orthorhombic NiTa2O6 in Cmmm, no. 65
functional: PBE0
remark: not the ground state; doubtful: it includes the strain energy of another functional's geometry
energy relative to the P42/mnm order: 53.99 meV/atom

MgBi2O6 in P-421m
functional: HSE
remark: doubtful: it includes the strain energy of another functional's geometry
energy relative to the P42/mnm order: 114.6 meV/atom